First-principles data

Task: estimate the optB88-vdW//rev-vdW-DF2 result for Mo((CH3)3CN)2(N(CH3)2) adsorbed on Mo/N-terminated β-Mo2N(001) (remark: the same calculation in rev-vdW-DF2 missed its lab check; the program warned about an electronic state).
Answer: formation energy ΔEf with respect to solid molybdenum and gaseous CH4, NH3 and H2 3.72 eV

Q: What does r2SCAN+rVV10 give for the reaction CH3* + H* → CH4(g) (recombinative desorption) at two bonded surface atoms (Sc-CH3 and N-H) on otherwise clean GaN(10-10) (1.32 nm² cell)?
A: The ΔZPE‡ is -0.07 eV and the zero-point energy correction to the reaction energy to the separated products is 0.01 eV.

Task: estimate the transition-state theory with Eckart tunneling on ωB97M-V//ωB97X-D3(BJ) result for SiCl4 + (CH3)3CNH2 → SiCl3NHC(CH3)3 + HCl (gas-phase protonolysis) (remark: this method missed its lab check on rates).
Answer: log10 of the per-collision reaction probability at 100 °C in the high-pressure limit -13.1, log10 of the per-collision reaction probability at 200 °C in the high-pressure limit -11.6, log10 of the per-collision reaction probability at 300 °C in the high-pressure limit -10.6 and log10 of the per-collision reaction probability at 400 °C in the high-pressure limit -9.9

Q: What does HSE06 give for hafnium substituting for magnesium in B1 MgO (lowest-energy configuration for each charge state) (remark: the supercell may bias an open shell's anisotropy; not checked against measurements)?
A: The ΔEf (q = 0) at a hydrostatic volume change ΔV/V0 = -1.5% is 153 meV, the ΔEf (q = 0) at a hydrostatic volume change ΔV/V0 = +1.5% is -149 meV, the formation energy relative to the unstrained crystal at -2% biaxial strain in the (001) plane, most stable orientation, defect charge 0 is 244 meV, the strain-induced shift in formation energy for the lowest-energy defect orientation, uniaxial stress along [110], -1% strain, q = 0 is 36 meV and the strain-induced shift in formation energy for the lowest-energy defect orientation, uniaxial stress along [110], +1% strain, q = 0 is -109 meV.

Q: What does rev-vdW-DF2 give for Cu(hfac)2 adsorbed on Al-terminated θ-CuAl2(001) precovered with 2.7 CH3 per nm² (1.83 nm² cell, hfac: hexafluoroacetylacetonate) (remark: the surface itself rearranges; it may split as it lands)?
A: The Bader charge on the adsorbate (net) is -4.87 e, the Δφ on adsorption is 0.56 eV and the ω_max of the adsorbate (harmonic) is 3109 1/cm.

Task: estimate the HSE06-D3(BJ)//r2SCAN+rVV10 result for the etch step (*O)2SiF2 + H2O(g) + H2O(g) → (*O)SiF2(OH) + *OH + H2O(g) (H2O breaking the Si-O back bond, with a second H2O as the proton's relay; once the site has reacted with 1 HF) on OH-terminated amorphous SiO2 (4.1 OH nm⁻²) (site: Si, initial bonds: F 1.57 Å, F 1.58 Å, O 1.60 Å, O 1.61 Å, bond broken: 1.61 Å, cell area: 1.45 nm²) (remark: not checked against measurements; one patch of a glass that a learned potential made; one site of one small amorphous model; the surface is metastable, as it has a lower form).
Answer: pre-reaction coadsorption energy of the two molecules (negative values indicate binding) -1.39 eV and ΣE(isolated products) − ΣE(isolated reactants) -0.48 eV

Task: estimate the DD-PBE0 on HSE06 geometries result for ruthenium substituting for hafnium in m-HfO2 (charge -3, spin 1/2, about C1 symmetry, nucleus: Ru with 4 O at 2.02 to 2.13 Å and 1 Hf at 2.67 Å, part of the defect and with the most spin) (remark: transition-metal guests' couplings missed their lab check; this charge is never the stable one; the orbital term is left out, and may be large).
Answer: A_iso(¹⁰¹Ru) -158 MHz and b(¹⁰¹Ru) [A∥ = a + 2b] -24.5 MHz

Q: What does harmonic transition-state theory on r2SCAN+rVV10//rev-vdW-DF2 give for splitting of chemisorbed CH3CH into adsorbed CH2CH and a hydrogen adatom on Si-terminated NbSi2(10-12) (remark: the same calculation in rev-vdW-DF2 missed its lab check on barriers)?
A: The log10 of the rate constant of the forward reaction in s⁻¹ at 200 °C is 8.3, the log10 of the rate constant of the forward reaction in s⁻¹ at 300 °C is 9.1, the log10 of the rate constant of the forward reaction in s⁻¹ at 400 °C is 9.6 and the log10 of the reverse reaction rate per site in s⁻¹ at unit coverages and 300 °C is 6.9.

Q: What does r²SCAN give for Zr solute at the Σ9(114)[1-10] STGB in bcc Mo (on a Mo site at a distance of 2.1 Å from the grain boundary plane, 1 solute atom per 0.84 nm² of boundary) (remark: this method missed its lab check)?
A: The impurity segregation energy with respect to the substitutional position in bulk Mo (negative = attractive) is -0.21 eV.

Task: estimate the LDA result for Pca2₁ ZrO2 with 3.12% Mg on cation sites, compensated by vacancies on 1.56% of O sites ((111)-oriented film at -1% epitaxial strain, biaxial, one Zr31MgO63 special quasirandom structure, uniform switching through the Pbcm phase, oxygen ions passing through the cation planes) (remark: the same calculation in r2SCAN+rVV10 missed its lab check; real films switch at far lower fields).
Answer: intrinsic coercive field from the maximum slope of the switching path, forward 14.3 MV/cm and intrinsic Ec from the steepest slope of the path (backward) 14.1 MV/cm

Q: What does HSE06 on r2SCAN geometries give for an In atom (bonded to 5 O; to 6 O without the defect; 2.54 Å from the defect) at an O vacancy (charge 0; the missing O was bonded to 1 In, 1 Ga and 1 Zn; nearest metals Zn at 1.7 Å, Ga at 1.7 Å, In at 2.5 Å, Ga at 2.6 Å and In at 2.9 Å) in amorphous InGaZnO4 (a-InGaZnO4) (remark: such values missed their lab check, which had only other elements; a learned potential made the glass; includes a lasting rearrangement of the glass)?
A: The ¹¹⁵In quadrupole coupling C_Q (eQV_zz/h) is 228 MHz.

Task: estimate the r2SCAN+rVV10 on rescaled rev-vdW-DF2 geometries result for the Ti5Si3(0001) slab with one C atom substituted at the Ti site 5.1 Å below its Si/Ti-terminated surface (carbon relaxes away from the ideal site) (remark: the same calculation in rev-vdW-DF2 missed its lab check on pure metals; the slab may have a lower magnetic state).
Answer: substitution energy of C for Ti (C referenced to gas-phase CH4 minus 2 H2, Ti to solid Ti) 3.60 eV

Task: estimate the LAK on r2SCAN geometries result for an O atom (bonded to 3 Ga; 3.94 Å from the defect) at interstitial H (charge +1; as a hydroxyl; nearest metals Ga at 2.3 Å, Ga at 2.4 Å, Ga at 2.5 Å, In at 3.1 Å and In at 3.2 Å) in indium gallium oxide (amorphous, 1 In per 5 Ga) (remark: such values missed their lab check; a learned potential made the glass).
Answer: C_Q (e²qQ/h) of ¹⁷O 4.59 MHz

Task: estimate the r2SCAN+rVV10 result for a neutral Ge atom on Si's site in hydrogen-terminated 4H-SiC(000-1) surface (0.98 nm² supercell).
Answer: mean length of the Ge atom's bonds to the host (in the second atomic layer) 1.95 Å, mean length of the Ge atom's bonds to the host (in the fourth atomic layer) 1.95 Å and mean length of the Ge atom's bonds to the host (in the sixth atomic layer) 1.95 Å

Q: What does PBEsol on r2SCAN geometries give for Ni migration by the vacancy mechanism in MoSi2 [I4/mmm] (on Mo's site, paired with a vacancy of Mo, rich limits set by the pure elements or spontaneous vacancies, ignoring other compounds) (remark: the same calculation in r2SCAN missed its lab check; may not be converged with the cell's size; an upper bound; diffusion in real samples may be far faster)?
A: The Ea for diffusion, equilibrium cv, Mo-rich is 9.68 eV and the Ea for diffusion, equilibrium cv, Si-rich is 7.87 eV.

Q: What does HISS + one-dimensional multiphonon theory with HSE06 coupling give for cobalt substituting for gallium in wurtzite GaN [No. 186] (total magnetic moment 4 μB for q = 0 and 3 μB for q = -1) (remark: from an extrapolated curve; other routes probably dominate; such values missed their lab check badly, and real capture can be far faster)?
A: The direct nonradiative multiphonon hole capture cross section at T = 300 K, initial charge state -1 is 1.1e-18 cm².